Computed values

Crystal, System, Method, Remark, ⁷¹Ga quadrupolar coupling constant C_Q [MHz], EFG asymmetry parameter η
low-density amorphous InGaZnO4 (4.75 g/cm³), "Ga atom (neighbours O at 1.92, 1.94, 1.99 and 1.99 Å; H at 1.66 Å; nearest metal Zn at 2.71 Å; 1.66 Å from the defect) at an O vacancy holding one H (charge -1; as H on metal; the missing O was bonded to 1 In, 1 Ga and 2 Zn; nearest metals Zn at 1.7 Å, Ga at 2.0 Å, Zn at 2.3 Å, In at 2.5 Å and Zn at 3.2 Å)", DFT (r2SCAN), "such values missed their lab check; a learned potential made the glass; it may ionize in a larger cell; metals trap two of the electrons, and in HSE06 such forms are almost never as stable as charge +1", 13.6, 0.36